1. amorphous InGaZnO4 of low density (4.75 g/cm³), O atom (bonded to 2 In and 2 Zn; 2.98 Å from the defect) at interstitial H (charge +1; as a hydroxyl; nearest metals In at 2.6 Å, In at 2.6 Å, Zn at 2.8 Å, In at 2.8 Å and Zn at 3.0 Å): LAK on r2SCAN geometries (remark: such values missed their lab check; a learned potential made the glass) nuclear quadrupole coupling constant C_Q of ¹⁷O -1.63 MHz
2. OH-terminated amorphous SiO2 (4.1 OH nm⁻²), tetrakis(dimethylamido)hafnium adsorbed on a full inhibitor layer of butyltrihydroxysilane (bound by Si(nBu)(OH)3 + H* → SiC4H11O2* + H2O; 2.8 per nm²), less one molecule per cell,, A = 1.45 nm² per cell: transition-state theory on ωB97M-V//r2SCAN+rVV10 (remark: not checked against measurements; a better pose may have been missed; one patch of a glass that a learned potential made; the slab has a lower form; with estimated vibrations) activation energy for molecular desorption from the Arrhenius equation at 250 °C 1.14 eV, log10 of the rate constant for non-dissociative desorption in s⁻¹ at 150 °C 8.6, log10 of the rate constant for non-dissociative desorption in s⁻¹ at 250 °C 11.3, log10 of the rate constant for non-dissociative desorption in s⁻¹ at 350 °C 13.0